Calculated properties

| crystal | space group | case | theory | remark | result | experiment |
|---|---|---|---|---|---|---|
| Ge6O | P-31m | 10 GPa | PBE | doubtful: the k-mesh, or the interpolation on it, may be too coarse | electronic DOS in a window of about ±0.2 eV centered on the Fermi energy 0.445 states/eV per atom | - |
| InBNP | P-6m2 | 1 GPa | GW (G0W0@PBE) | - | calculated E_gap 0.81 eV | - |
| PtCoBaAs2 | I-4m2 | - | PBEsol | not the ground state | magnetization M 0.23 μ_B/atom | - |
| MnSe | P63/mmc | - | PBEsol | not the ground state; doubtful | ΔHf -0.24 eV/atom | MnSe (Fm-3m): formation enthalpy -37 kcal/mol (298 K) |
| ordered WS1.5Se0.5 | P-3m1 | ordered, space group P-3m1, 20% unlike pairs | r2SCAN+D3(BJ) | - | calculated E_gap 0.67 eV | - |
| WO2 | Pa-3 | - | HSE06 | - | calculated E_gap 0.00 eV | - |
| GaScP2O8 | P-4 | (001) biaxial strain, ε∥ = +2%, ε⊥ = 0 | PBE | - | calculated direct band gap 4.946 eV | - |
| ZnSn2HgO4 | P4/nmm | - | LDA | - | electronic DOS in a window of about ±0.4 eV centered on the Fermi energy 0.201 states/eV per atom | - |
| SrPbTi2O6 | Pmm2 | +2.4% uniaxial strain along [010] | SevenNet-l3i5 (machine-learned potential) | - | strain energy Es 2.842 meV per atom; stress along the uniaxial loading direction (positive for tension) 2.758 GPa | - |
| LiCaIn2 | F-43m | - | PBE | - | electronic DOS in a window of about ±0.2 eV centered on the Fermi energy 0.546 states/eV per atom; avg. Fermi velocity vF 5.838 10⁵ m/s | - |
| Nb2Pd3Se8 | Pbam | -2% equibiaxial strain in (001) | r2SCAN | - | largest Se–ligand distance in the first coordination shell 2.631 Å; εzz (z normal to the (001) plane) 0.501 % | - |
| orthorhombic ZnGeN2 | Pna21 | - | PBE | - | hole conductivity effective mass (directional harmonic mean) 0.447 m_e | - |
| PtNiSi2 | Pmc21 | -1% biaxial strain in the (010) plane | PET-OMat-S (machine-learned potential) | - | strain energy Es 2.181 meV per atom; mean biaxial stress (tension positive) -2.643 GPa | - |
| Co6ZrGe6 | P6/mmm | (0001) biaxial strain, ε∥ = +3%, ε⊥ = 0 | r2SCAN+rVV10 | - | electronic DOS in a window of about ±0.4 eV centered on the Fermi energy 0.619 states/eV per atom; strain energy Es 27.23 meV per atom; mean biaxial stress (tension positive) 10.55 GPa | - |
| SnSi2O6 | C222 | on the lattice of Si2GeO6 | PBEsol | doubtful | hole conductivity effective mass (directional harmonic mean) 2.041 m_e | - |
| WHfC2 | P4/mmm | - | MACE-MPA-0 (machine-learned potential) | - | isotropic shear modulus μ (Hill approximation) 196.2 GPa; modulus of elasticity (Hill average) 493.8 GPa; C11 621.8 GPa; C12 257.2 GPa; C13 164.6 GPa; C33 650.1 GPa | - |
| SnZnCu2O4 | P-3m1 | -1% equibiaxial strain in (0001) | rigid-ion Morse (force field) | - | cell volume per atom 13.0 Å³/atom | - |
| Sn3Se2Te | P-3m1 | +1.5% equibiaxial strain in (0001) | PBEsol | - | cell volume per atom 28.0 Å³/atom | - |
| NbFeSb | F-43m | +4.5% uniaxial strain along [001] | PBEsol | - | strain energy Es 28.29 meV per atom; stress along the uniaxial loading direction (positive for tension) 11.45 GPa | - |
| Cs4LiFeBr8 | P4/mmm | +4.5% biaxial strain in the (001) plane | PBE | - | maximum site-projected spin moment 2.654 μB | - |
| Sn6SSe3Te2 | C2/m | -1.2% biaxial strain in the (001) plane | PBEsol | - | calculated E_gap 0.00 eV | - |
| ordered NiSi0.25Ge0.75 | Pm | - | PBEsol | - | a 5.278 Å; cell length b 3.407 Å; length of lattice vector c 5.694 Å; density 7.796 g/cm³; mean distance to the closest neighbouring atom 2.309 Å; interaxial angle β in the conventional cell 90.03 degrees | - |
| ordered Ta0.5Nb0.5N | Amm2 | ordered, space group Amm2, 42% unlike pairs | PET-OMAD-S (machine-learned potential) | - | cell volume per atom 10.7 Å³/atom | - |
| Li2CoMn3O8 | R3m | +1% biaxial strain in the (0001) plane | PBE+U | - | maximum site-projected spin moment 2.869 μB | - |
| Ti2PbCaO6 | P4mm | - | HSE06 | - | calculated E_gap 3.05 eV | - |
| ordered GaP0.875Sb0.125 | Cm | under uniaxial strain of +4.5% in the [010] direction | PBE | - | largest P–ligand distance in the first coordination shell 2.467 Å; mean transverse normal strain -0.921 % | - |
| ZnHgSTe | R3m | - | Stillinger-Weber (force field) | without LO-TO splitting | highest-frequency Γ mode without LO–TO splitting 415 cm⁻¹ | - |
| CoSe | P63/mmc | 8 GPa | PBEsol | - | electronic DOS in a window of about ±0.2 eV centered on the Fermi energy 0.836 states/eV per atom; avg. Fermi velocity vF 3.373 10⁵ m/s | - |
| Cr5W3 | Cmm2 | - | r2SCAN | - | electronic DOS in a window of about ±0.2 eV centered on the Fermi energy 0.616 states/eV per atom | - |
| MoWS3Se | - | 2D form, uniaxial ΔL/L0 = -1.6% along the in-plane direction orthogonal to a shortest lattice vector | r2SCAN | - | hole conductivity effective mass (directional harmonic mean) 0.493 m_e; strain energy Es 3.396 meV per atom; uniaxial stress as force per unit width (positive for tension) -2.216 N/m | - |
| Ti5SiC6 | P31m | - | r2SCAN | - | ΔHf -0.58 eV/atom | - |
| ordered Ge0.9Si0.1 | R3m | +2.4% equibiaxial strain in (0001) | LDA | - | calculated E_gap 0.00 eV | - |